Computed values

Formula & Symmetry & Functional & Occupation n_4p per Ga atom & Occupied Ga 4p band centre relative to E$_F$ [eV] \\
\hline
PrCo2Ga & P2/m & r2SCAN & 2.5 & -3.00 \\